When PtPdSi (space group Amm2) is calculated with PET-OMat-S (machine-learned potential), the mean atomic volume is 14.6 Å^3/atom.